Computed values

TiB₂ (titanium diboride) (space group P6/mmm, #191), Be diffusion via vacancies, on Ti's site, paired with a vacancy of Ti, rich limits set by the pure elements or spontaneous vacancies, ignoring other compounds by RPBE on r2SCAN geometries (remark: the same calculation in r2SCAN missed its lab check; may not be converged with the cell's size; diffusion in real samples may be far faster) -> activation energy of diffusion with equilibrium vacancies, Ti-rich 9.45 eV, activation energy of diffusion with equilibrium vacancies, B-rich 6.34 eV
GaP (space group F-43m), O on P's site at the antiphase boundary on (110), after sliding sideways from the ideal structure, charge +1 by DFT-r2SCAN (remark: not checked against measurements; the reference site may not be converged; the charge may not stay on the guest) -> segregation energy at the site closest to the fault plane (negative = bound) 0.321 eV, segregation energy at the lowest-energy site near the fault (negative = bound) -0.296 eV
monoclinic HfO2 (space group P21/c), Lu on Hf's site next to Zr on Hf's site, charge +1, spin 1, about C1 symmetry, nucleus: Hf with 7 O at 2.04 to 2.20 Å, 2.11 Å from the atom with the most spin by DFT-HSE06 (remark: the isotropic part lacks core polarization) -> ¹⁷⁷Hf A-tensor eigenvalue of smallest magnitude -9.16 MHz, principal component of A(¹⁷⁷Hf) with the second-largest magnitude -9.88 MHz, ¹⁷⁷Hf principal hyperfine coupling constant (largest in magnitude) -10.6 MHz
Pt diffusion along the coincidence interface of Cu(111) with bcc Ta(110), matched at 14:10 surface cells, rotated by 10.2°, Ta strained by 3.1% and -2.7% by DFT-r2SCAN (remark: this method missed its lab check; an idealized interface; may depend on the cell's width) -> Arrhenius activation energy for diffusion along [1̄01], including any point-defect formation term 1.74 eV, Arrhenius activation energy for diffusion along [12̄1], including any point-defect formation term 1.74 eV, minimum activation energy over directions, referenced to bulk diffusion -0.57 eV, minimum Qgb plus segregation energy, relative to lattice diffusion -1.30 eV
a single Au adatom on Ni(111) under 1.5% of biaxial tension by r2SCAN+rVV10 (remark: not checked against measurements) -> lowest-barrier direction's hop activation energy 0.111 eV
α-cristobalite SiO₂(101) slab bearing 4.9 single silanols (≡Si-OH) per square nanometer of surface, band of the symmetric C-H stretch of CH3 bonded to two Al (one mode per cell) at the reacting site after the step O-SiMe3* + Al2Me6 → O-Al2Me5* + SiMe4 (earlier: SiMe3(NMe2) binds at O-H and loses NMe2 as HNMe2), 1.6 nm² cell by r2SCAN+rVV10 (remark: the product may have lower forms) -> avg. bond length (stretching bonds) 1.097 Å, interatomic force constant along the bond axis, from the Cartesian Hessian 29.8 eV/Å²
perovskite SrHfO3 with 6 Sn for Hf in 8 formula units, one quasi-random cell, stress-free, space group P-1 by DD-PBE0 on r2SCAN+rVV10 geometries (remark: not checked against measurements) -> calculated energy gap 4.9 eV
one H atom + pristine 1L-MoS₂ (1H phase, no substrate), where it lands by HSE06-D3(BJ) on r2SCAN+rVV10 geometries -> total magnetization 1 μB, calculated Eg at Γ (81-atom periodic sheet) 1.48 eV
a single Mo adatom at an A step (with a square microfacet) of Au(111) by r2SCAN+rVV10 (remark: this method missed its lab check on barriers; the adatom is metastable, as it's lower once it enters or rearranges the surface) -> terrace hopping barrier, upper terrace 0.075 eV, activation energy for adatom hopping along the foot of the step 0.480 eV, energy barrier for an adatom at the upper step edge to hop down to the lower terrace 0.388 eV, Ehrlich–Schwöbel barrier via hopping (saddle-point energy at the step minus that on the terrace) 0.326 eV, downhill exchange barrier at the step, from the upper edge 0.027 eV, Ehrlich-Schwoebel (ES) barrier, exchange mechanism, as descent saddle minus terrace saddle -0.035 eV
SiO₂ on unstrained Si₀.₇₅Ge₀.₂₅(001), O atom (bonded to 2 Si at 1.61 to 1.69 Å with an angle of 116°; 3.0 Å from the defect's centre; 0.4 Å into the amorphous SiO2 from the interface) at a Ge dangling bond (backed by two Si and one Ge) (charge -1; 1.0 Å into the Si0.75Ge0.25 from the interface) in a stack by DFT-HSE06 (remark: one small model of the interface; the alloy is an ordered stand-in) -> net charge on O from ground-state IAO population analysis -0.90 e
single Ti impurity atom in fluorosilicate glass (FSG) (SiOF) with 7% F, mean over cells' lowest sites by DFT-r2SCAN (remark: not checked against measurements; the glass is a bond-switching model) -> E(+3/+2) - E_VBM 0.21 eV, E(+2/+1) - E_VBM 3.08 eV, E(+1/0) - E_VBM 4.17 eV
bilayer of H-MoSeTe (Se-Mo-Te from the bottom) in AbA BcB stacking, sites lettered from the bottom, anions in capitals by optB86b-vdW (remark: not checked against measurements; sensitive to the choice of valence shells) -> vertical separation between the closest atomic planes of neighboring layers 3.263 Å